Calculated properties

NiSi [Pnma], suspended (010)-oriented film, 1.84 nm in thickness,, thickness: 11 atomic layers, top-side adsorbate: ordered F at 3.5 atoms/nm², temperature: 300 K, transport direction: [100]
functional: PBEsol on rescaled r2SCAN geometries
remark: not checked against measurements
ballistic electrical conductance per unit width with a rigid -0.2 eV shift of the Fermi level: 11.6 G₀/nm
ballistic electrical conductance per unit width with a rigid -0.1 eV shift of the Fermi level: 11.8 G₀/nm
ballistic electrical conductance per unit width with a rigid +0.1 eV shift of the Fermi level: 13.4 G₀/nm
ballistic electrical conductance per unit width with a rigid +0.2 eV shift of the Fermi level: 12.9 G₀/nm

Os [P63/mmc], free-standing 3.09 nm thick (10-10) film, 26 atomic layers, both faces Os-terminated and cut 0.79 Å above the next layer, 300 K, current along [0001]
functional: RPBE on rescaled r2SCAN geometries
remark: not checked against measurements; functionals differ widely on its moments
ballistic-limit G/W: 39.6 G₀/nm
ballistic Landauer conductance per cross-sectional area G/A: 0.987 ×10¹⁵ S/m²
specific ballistic conductance (G/A) divided by its bulk value: 0.698
conductivity normalised by its bulk value at the same constant τ: 0.528
relative contribution of the majority spin channel to the total ballistic conductance: 51 %

AlPt [P213], suspended (100)-oriented film, 2.19 nm in thickness,, at 300 K, transport along the less conducting in-plane <100> axis, 18 atomic layers thick, two Al/Pt surfaces each cut 0.92 Å above the adjacent Al/Pt layer
functional: PBEsol on rescaled r2SCAN geometries
remark: not checked against measurements
ballistic electrical conductance per unit width with a rigid -0.2 eV shift of the Fermi level: 7.53 G₀/nm
ballistic electrical conductance per unit width with a rigid -0.1 eV shift of the Fermi level: 6.38 G₀/nm
ballistic electrical conductance per unit width with a rigid +0.1 eV shift of the Fermi level: 5.43 G₀/nm
ballistic electrical conductance per unit width with a rigid +0.2 eV shift of the Fermi level: 6.65 G₀/nm

CoSi2 [Fm-3m], suspended (111)-oriented film, 1.23 nm in thickness,, 12-atomic-layer slab, both surfaces Si-terminated, unrelaxed spacing of 0.77 Å to the subsurface Co layer, ordered Cl adlayer (8.2 atoms/nm²) on the top surface, T = 300 K, transport along [10-1]
functional: DFT-r2SCAN
remark: not checked against measurements
ballistic-limit G/W: 11.0 G₀/nm
ballistic Landauer conductance per cross-sectional area G/A: 0.692 ×10¹⁵ S/m²
specific ballistic conductance (G/A) divided by its bulk value: 0.867
conductivity normalised by its bulk value at the same constant τ: 0.664
ballistic conductance normalised by that of the bare film for the same transport direction: 0.809

WSi2 [I4/mmm], free-standing 1.14 nm thick (110) film, 5 atomic layers, 300 K, current along [1-1-1]
functional: PBEsol + non-self-consistent spin-orbit coupling on rescaled r2SCAN geometries
remark: not checked against measurements
ballistic electrical conductance per unit width with a rigid -0.2 eV shift of the Fermi level: 7.15 G₀/nm
ballistic electrical conductance per unit width with a rigid -0.1 eV shift of the Fermi level: 7.48 G₀/nm
ballistic electrical conductance per unit width with a rigid +0.1 eV shift of the Fermi level: 5.54 G₀/nm
ballistic electrical conductance per unit width with a rigid +0.2 eV shift of the Fermi level: 5.70 G₀/nm

MoSi2 [I4/mmm], suspended (110)-oriented film, 0.68 nm in thickness,, 3-atomic-layer film with current flowing along [1-1-1] at 300 K
functional: DFT-r2SCAN
remark: not checked against measurements
ballistic-limit G/W: 4.97 G₀/nm
ballistic Landauer conductance per cross-sectional area G/A: 0.567 ×10¹⁵ S/m²
specific ballistic conductance (G/A) divided by its bulk value: 4.19
conductivity normalised by its bulk value at the same constant τ: 2.87

MoP [P-6m2], suspended (10-10)-oriented film, 0.84 nm in thickness,, 6 atomic layers thick, different top and bottom surfaces, ordered adsorption of Cl (9.7 atoms/nm²) on the P-terminated top only, conduction along [1-210] at 300 K
functional: PBEsol + non-self-consistent spin-orbit coupling on rescaled r2SCAN geometries
remark: not checked against measurements; the adsorbed atoms are so close that they probably repel and overlap
ballistic electrical conductance per unit width with a rigid -0.2 eV shift of the Fermi level: 6.62 G₀/nm
ballistic electrical conductance per unit width with a rigid -0.1 eV shift of the Fermi level: 6.75 G₀/nm
ballistic electrical conductance per unit width with a rigid +0.1 eV shift of the Fermi level: 7.91 G₀/nm
ballistic electrical conductance per unit width with a rigid +0.2 eV shift of the Fermi level: 7.07 G₀/nm

Ru [P63/mmc], suspended (11-20)-oriented film, 0.41 nm in thickness,, 3-atomic-layer film with current flowing along [1-100] at 300 K
functional: RPBE on rescaled r2SCAN geometries
remark: not checked against measurements; functionals differ widely on its moments
ballistic-limit G/W: 5.43 G₀/nm
ballistic Landauer conductance per cross-sectional area G/A: 1.03 ×10¹⁵ S/m²
specific ballistic conductance (G/A) divided by its bulk value: 0.742
conductivity normalised by its bulk value at the same constant τ: 0.361

Pt [Fm-3m], suspended (110)-oriented film, 0.69 nm in thickness,, 5-atomic-layer film with current flowing along [001] at 300 K
functional: PBEsol + non-self-consistent spin-orbit coupling
remark: not checked against measurements
ballistic-limit G/W: 9.86 G₀/nm
ballistic Landauer conductance per cross-sectional area G/A: 1.10 ×10¹⁵ S/m²
specific ballistic conductance (G/A) divided by its bulk value: 0.627
conductivity normalised by its bulk value at the same constant τ: 0.351

Nb [Im-3m], free-standing 1.16 nm thick (100) film, 7 atomic layers, 300 K, current along [011]
functional: PBEsol on rescaled r2SCAN geometries
remark: not checked against measurements
ballistic electrical conductance per unit width with a rigid -0.2 eV shift of the Fermi level: 17.8 G₀/nm
ballistic electrical conductance per unit width with a rigid -0.1 eV shift of the Fermi level: 18.7 G₀/nm
ballistic electrical conductance per unit width with a rigid +0.1 eV shift of the Fermi level: 14.8 G₀/nm
ballistic electrical conductance per unit width with a rigid +0.2 eV shift of the Fermi level: 14.9 G₀/nm

Mo3Si [Pm-3n], suspended (110)-oriented film, 0.43 nm in thickness,, 5 atomic layers thick, Si-terminated top and bottom, current in the [001] direction at 300 K
functional: RPBE on rescaled r2SCAN geometries
remark: not checked against measurements
ballistic electrical conductance per unit width with a rigid -0.2 eV shift of the Fermi level: 3.99 G₀/nm
ballistic electrical conductance per unit width with a rigid -0.1 eV shift of the Fermi level: 3.44 G₀/nm
ballistic electrical conductance per unit width with a rigid +0.1 eV shift of the Fermi level: 2.35 G₀/nm
ballistic electrical conductance per unit width with a rigid +0.2 eV shift of the Fermi level: 2.11 G₀/nm

Rh [Fm-3m], suspended (100)-oriented film, 1.33 nm in thickness,, 7-atomic-layer film with current flowing along [001] at 300 K
functional: DFT-r2SCAN
remark: not checked against measurements
ballistic electrical conductance per unit width with a rigid -0.2 eV shift of the Fermi level: 33.4 G₀/nm
ballistic electrical conductance per unit width with a rigid -0.1 eV shift of the Fermi level: 33.1 G₀/nm
ballistic electrical conductance per unit width with a rigid +0.1 eV shift of the Fermi level: 32.2 G₀/nm
ballistic electrical conductance per unit width with a rigid +0.2 eV shift of the Fermi level: 32.9 G₀/nm

NbP [I41md], suspended (112)-oriented film, 1.09 nm in thickness,, 10-atomic-layer slab, asymmetrically terminated, topmost layer Nb, 300 K, J ∥ [1-10]
functional: PBEsol + non-self-consistent spin-orbit coupling on rescaled r2SCAN geometries
remark: not checked against measurements; functionals differ widely on its moments
ballistic-limit G/W: 3.68 G₀/nm
ballistic Landauer conductance per cross-sectional area G/A: 0.263 ×10¹⁵ S/m²
specific ballistic conductance (G/A) divided by its bulk value: 4.08
conductivity normalised by its bulk value at the same constant τ: 2.07

AlIr [Pm-3m], suspended (110)-oriented film, 1.06 nm in thickness,, thickness: 5 atomic layers, top-side adsorbate: ordered O at 7.9 atoms/nm², temperature: 300 K, transport direction: [001]
functional: RPBE on rescaled r2SCAN geometries
remark: not checked against measurements
ballistic-limit G/W: 10.1 G₀/nm
ballistic Landauer conductance per cross-sectional area G/A: 0.727 ×10¹⁵ S/m²
specific ballistic conductance (G/A) divided by its bulk value: 2.11
conductivity normalised by its bulk value at the same constant τ: 2.08
ballistic conductance normalised by that of the bare film for the same transport direction: 0.936

Co [Fm-3m], suspended (111)-oriented film, 0.8 nm in thickness,, 4-atomic-layer film with current flowing along [1-21] at 300 K
functional: DFT-PBEsol
remark: not checked against measurements; a lower magnetic state may have been missed
ballistic-limit G/W: 12.7 G₀/nm
ballistic Landauer conductance per cross-sectional area G/A: 1.23 ×10¹⁵ S/m²
specific ballistic conductance (G/A) divided by its bulk value: 0.734
conductivity normalised by its bulk value at the same constant τ: 0.892
relative contribution of the majority spin channel to the total ballistic conductance: 42 %

TaP [I41md], suspended (112)-oriented film, 1.09 nm in thickness,, 10-atomic-layer slab, asymmetrically terminated, topmost layer Ta, 300 K, J ∥ [11-1]
functional: PBEsol + non-self-consistent spin-orbit coupling on rescaled r2SCAN geometries
remark: not checked against measurements; functionals differ widely on its moments
ballistic electrical conductance per unit width with a rigid -0.2 eV shift of the Fermi level: 3.25 G₀/nm
ballistic electrical conductance per unit width with a rigid -0.1 eV shift of the Fermi level: 3.17 G₀/nm
ballistic electrical conductance per unit width with a rigid +0.1 eV shift of the Fermi level: 2.53 G₀/nm
ballistic electrical conductance per unit width with a rigid +0.2 eV shift of the Fermi level: 2.59 G₀/nm